Calculated properties

Formula	Symmetry	Method	Result	experiment
monazite-type LaAsO4	P21/c	r2SCAN	density 5.53 g cm⁻³; formation energy with respect to competing phases -186 meV atom⁻¹; cohesive energy per atom 5.64 eV/atom	-
La2Pt2O7	Fd-3m	r2SCAN	density 8.85 g cm⁻³; cohesive energy per atom 5.66 eV/atom	-
CaHfN<sub>2</sub>	R-3m	r2SCAN	density 7.88 g cm⁻³; formation energy with respect to competing phases -183 meV atom⁻¹; cohesive energy per atom 6.32 eV/atom	-
CaPdGa	Pnma	r2SCAN	density 5.96 g cm⁻³; formation energy with respect to competing phases -2 meV atom⁻¹; cohesive energy per atom 3.78 eV/atom; electronic density of states at the Fermi level N(E<sub>F</sub>) 0.57 per eV per atom	-
Bi2FeO6	P312	r²SCAN+U	density 8.02 g cm⁻³; formation energy with respect to competing phases 80 meV atom⁻¹; electronic density of states at the Fermi level N(E<sub>F</sub>) 0.14 per eV per atom	-
Zr<sub>2</sub>TaC<sub>2</sub>	C2/c	r2SCAN	density 8.70 g cm⁻³; formation energy with respect to competing phases 48 meV atom⁻¹; cohesive energy per atom 7.71 eV/atom; electronic density of states at the Fermi level N(E<sub>F</sub>) 0.32 per eV per atom	-
Ni<sub>4</sub>Al<sub>3</sub>Ge	R-3m	r2SCAN	density 6.83 g cm⁻³; formation energy with respect to competing phases 53 meV atom⁻¹; cohesive energy per atom 4.68 eV/atom; electronic density of states at the Fermi level N(E<sub>F</sub>) 0.34 per eV per atom	-
Al<sub>5</sub>Se<sub>8</sub>	F-43m	r2SCAN	density 4.47 g cm⁻³; formation energy with respect to competing phases 84 meV atom⁻¹; cohesive energy per atom 3.82 eV/atom; electronic density of states at the Fermi level N(E<sub>F</sub>) 0.61 per eV per atom	-
TiSnO<sub>4</sub>	Cmmm	r2SCAN	density 5.67 g cm⁻³; formation energy with respect to competing phases 25 meV atom⁻¹; cohesive energy per atom 5.76 eV/atom	-
RhCu<sub>4</sub>	R-3m	r2SCAN	density 9.82 g cm⁻³; formation energy with respect to competing phases 28 meV atom⁻¹; cohesive energy per atom 4.18 eV/atom; electronic density of states at the Fermi level N(E<sub>F</sub>) 0.49 per eV per atom	-
germanium disulfide (GeS<sub>2</sub>)	P6<sub>3</sub>mc	optB86b-vdW	density 3.81 g cm⁻³; formation energy with respect to competing phases 81 meV atom⁻¹	GeS2 (phase not stated): density 3.01 g/cm³
chalcopyrite BeSiP<sub>2</sub>	-	optB86b-vdW	density 2.46 g cm⁻³; formation energy with respect to competing phases -135 meV atom⁻¹	-
NaBa<sub>2</sub>ReO<sub>6</sub>	Fm-3m	r2SCAN	density 6.74 g cm⁻³; formation energy with respect to competing phases -99 meV atom⁻¹; cohesive energy per atom 5.52 eV/atom	-
Heusler ScNi<sub>2</sub>Sn	Fm-3m	r²SCAN+rVV10	density 7.88 g cm⁻³; formation energy with respect to competing phases -2 meV atom⁻¹; cohesive energy per atom 4.93 eV/atom; electronic density of states at the Fermi level N(E<sub>F</sub>) 0.56 per eV per atom	-
nickel selenate (NiSeO<sub>4</sub>)	Cmcm	r²SCAN+U	density 4.77 g cm⁻³; formation energy with respect to competing phases -79 meV atom⁻¹	density 4.808 g/cm³ (NiSO4 type, 298 K, X-ray density, X-ray powder diffraction)
HgAu2SnTeS3	Cm	r²SCAN+rVV10	density 7.49 g cm⁻³; formation energy with respect to competing phases 158 meV atom⁻¹; cohesive energy per atom 3.06 eV/atom	-